DFT results

Formula  Space group  Method  Least pitch of two waveguides at 1550 nm [nm]
Zn₃BeS₄  P-43m  MPB, on r2SCAN with the gap of HSE06  1913
gamma-Cu₃SbS₃  -  MPB, on r2SCAN with the gap of HSE06  1209
In₄Te₃S  P6₃mc  MPB, on r2SCAN+rVV10 with the gap of HSE06  1080
CdGa₄P₄S  Cm  MPB, on r2SCAN with the gap of HSE06  1283
InGa2N3  Cmc21  MPB, on r2SCAN with the gap of HSE06  1795
CuPt-ordered InGaP₂  -  MPB, on r2SCAN with the gap of HSE06  1187
Hg₂Cd₂ZnTe₅  C2  MPB, on r2SCAN with the gap of HSE06  1154
Ag2CdSiSeS3  Pc  MPB, on r2SCAN+rVV10 with the gap of HSE06  1649